First-principles data

According to r2SCAN meta-GGA, magnesium mercury sulfide (MgHg2S3) [Cc] (remark: without LO-TO splitting) has a highest-frequency Γ mode without LO–TO splitting of 348 cm-1.
According to DFT (PBEsol), intermetallic Zr4FePd [P4/mmm] (remark: without LO-TO splitting) has a highest-frequency Γ mode without LO–TO splitting of 223 cm-1.
According to r2SCAN meta-GGA, NbRuNiAl [I-4m2] (at 2 GPa) (remark: without LO-TO splitting) has a highest-frequency Γ mode without LO–TO splitting of 345 cm-1.
At the PET-OMat-S (machine-learned potential) level, titanium platinum tin silicide (Ti3Pt3Sn2Si) [P3m1] (remark: without LO-TO splitting) shows a highest-frequency Γ mode without LO–TO splitting of 317 cm-1.